Simulation summary

| Compound | Case | Method | Remark | Result |
|---|---|---|---|---|
| dissociation of adsorbed N2H4 into 2 adsorbed NH2 on Mo(110) at an O precoverage of 8.0 nm⁻² | lateral cell area: 1.12 nm² | r²SCAN+rVV10//rev-vdW-DF2 | not checked against measurements | energy change of the surface reaction, each species adsorbed on its own -2.41 eV |
| CH3CH* fragmentation step giving CH3* + CH* on an Cu(111) slab | - | r²SCAN+rVV10//rev-vdW-DF2 | not checked against measurements | energy change of the surface reaction, each species adsorbed on its own 0.63 eV |
| Ru(10-11): cyclo[C(CC)CCHCCHCH]* → cyclo[C(CC)CCCCHCH]* + H* | - | rev-vdW-DF2 | not checked against measurements | energy change of the surface reaction, each species adsorbed on its own 0.29 eV |
| W(110) whose terrace holds 3.5 Cl atoms per nm² | etch step *WCl3 + *Cl → WCl4(g) (the W is an adatom, and takes Cl from the terrace), A = 1.13 nm² per surface cell | RPBE//r²SCAN+rVV10 | not checked against measurements; a structure isn't fully relaxed | E_rxn to the adsorbed product state 0.50 eV |
| Ti(NH2)F4* → Ti(HF)(NH)F3* on N/Ti-terminated TiN(100) | - | r²SCAN+rVV10//rev-vdW-DF2 | this method puts whole depositions too far uphill | energy change of the surface reaction, each species adsorbed on its own 1.74 eV |
| SiO2(101) surface (α-cristobalite) bearing 4.9 OH/nm² as single silanols | reaction O-Zr(C5H5)(NMe2)2* → O-Zr(C5H5)(NMeCH2)* + HNMe2 (hydrogen transfer between ligands; following O-H* + ZrCp(NMe2)3 → O-Zr(C5H5)(NMe2)2* + HNMe2; the grafted Zr is bonded to one O of the surface), lateral cell area of 1.63 nm² | r²SCAN+rVV10 | not checked against measurements | reaction energy ΔE before by-product desorption, products adsorbed 0.65 eV |
| SiF2CH3* → SiFCH3* + F* on the Si-terminated (10-11) surface of hexagonal MoSi2 | - | r²SCAN+rVV10//rev-vdW-DF2 | not checked against measurements | energy change of the surface reaction, each species adsorbed on its own -0.20 eV |
| otherwise clean Si(001)-2×1, strained by +1.5% in its plane | reaction Cl* + H* → HCl(g) (recombinative desorption) at neighbouring atoms of two dimers in one row (Si-Cl and Si-H), 2.44 nm² cell | HSE06-D3(BJ)//r²SCAN+rVV10 | not checked against measurements | E_rxn to fully separated products 2.73 eV |